Simulation summary

the Σ43 (335)[1-10] symmetric tilt grain boundary in fcc Cu, pulled along its normal at 0 K with the lateral lattice held, 44-site bicrystal 2.5 Å across at its narrowest with boundaries 12 Å apart, 450 eV cutoff | PBEsol (remark: not checked against measurements; the cell's two boundaries interact; usually a few % past an instability) | highest normal stress reached in ideal tensile deformation 19.3 GPa